formula & symmetry & system & method & remark & result \\
\hline
attack by H₂O₂, with retention of its O–O bond, that ruptures the Ge–O bond of a GeCl₃-OGeH₃ cluster representing GeO₂ in aqueous medium & - & 3 additional explicit H₂O, etchant at 1 mol L⁻¹, associative reaction path & ωB97M-V/SMD//B3LYP-D4 & this method missed its lab check; the change with temperature is unreliable & Gibbs energy barrier at 80 °C (largest rise from the reactants or any minimum reached first) 72.3 kJ/mol; log10 of the Eyring rate per bond in s⁻¹ (80 °C, 1 mol/L of etchant) 2.2 \\
substitutional Pd on the S site in freestanding 2H-MoS₂ monolayer & - & - & dielectric-dependent range-separated hybrid r²SCAN & - & most stable charge with Fermi level in mid gap 0.00 e; highest stable charge 0.00 e; lowest stable charge -1 e \\
diamond cubic Si & Fd3̄m & Sn_Si-S_Si pair, charge +2, atom: S with 3 Si at 2.38 to 2.39 Å and 1 Sn at 2.69 Å, part of the defect & HSE06 ΔSCF on r²SCAN geometries & such values missed their lab check, which had only other elements; one k-point can split like atoms by about 0.3 eV; less sure, as charge may have moved towards the hole & core-level S 2p binding-energy shift (relative to S on Si's site at charge 0) 1.30 eV \\
first TS in the Ge-Si bond-breaking reaction of NH₂O⁻(aq) with the SiGe model cluster Ge(SiH₃)(OH)₂-SiH₃ & - & 3 further explicit waters, etchant at 1 mol/L, associative path; at this point: Ge-O forms and H transfer & B3LYP-D4/C-PCM & - & Ge-Si distance (bond to the leaving group) 2.401 Å; magnitude of the imaginary frequency 893 cm-1; Ge-O distance (forming bond) 3.088 Å; angle between the forming bond and the bond to the leaving group 66 degrees \\